Simulation summary

Mn2RuAl3 [P4/mmm, No. 123] / DFT-PBEsol / net magnetization: 0.68 μB per atom
ZrVS4 [Cm], on the lattice of ZrMoS4 / HSE06+D3(BJ) / net magnetization: 0.17 μB per atom
SmNi2P2 [Fmmm, No. 69], +1% biaxial strain in the (001) plane / DFT-HSE06 / net magnetization: 0.00 μB per atom
LaMnSbO6 [P312], -2% biaxial strain in the (10-10) plane / DFT-r2SCAN / net magnetization: 0.33 μB per atom
TiCo2Al2 [I4/mmm, No. 139], at 2 GPa / DFT-HSE06 (remark: doubtful: it relaxed to a cell whose proportions differ from the given one's by over 8%) / net magnetization: 0.68 μB per atom
ordered MoIn0.5Ga0.5O4 [Imm2, No. 44] / DFT-PBEsol / net magnetization: 0.15 μB per atom
ZrNbVN3 [P6322] / HISS / net magnetization: 0.14 μB per atom
PtNi3O6 [R3, No. 146], +1% biaxial strain in the (0001) plane / DFT-HSE06 / net magnetization: 0.00 μB per atom
ilmenite CoVO3 [R-3, No. 148] / PBEsol+SOC (remark: doubtful) / net magnetization: 0.40 μB per atom
HfMnAuRh [F-43m, No. 216], on the lattice of HfMnRuRh / SCAN / net magnetization: 1.16 μB per atom
YMn2Ga2C [P4/mmm, No. 123] / WC / net magnetization: 0.33 μB per atom
ReFeB2 [Amm2, No. 38] / HSEsol / net magnetization: 0.75 μB per atom
GdVO4 [P4/nbm], -3% uniaxial strain along [110] / optB86b-vdW+U+SOC / net magnetization: 1.16 μB per atom
DyCoSi3 [I4mm, No. 107] / DFT-HSE06 / net magnetization: 0.91 μB per atom
Sr2RuAlO6 [Fm-3m], +0.5% biaxial strain in the (001) plane / DFT (LDA) (remark: not the ground state) / net magnetization: 0.16 μB per atom
PrSF [P4/nmm, No. 129] / DFT-HSE06 / net magnetization: 0.67 μB per atom